Calculated properties

Within r2SCAN+rVV10, trigonal Na3Hf3W8N16 (P-3m1, trigonal) is found to have a rigidity modulus of 124 GPa and a modulus of elasticity of 308 GPa. tetragonal ordered Hg0.25Cd0.5Zn0.25Te (P-4m2, tetragonal) was studied in r2SCAN+rVV10, where its rigidity modulus equals 15 GPa and its modulus of elasticity equals 42 GPa.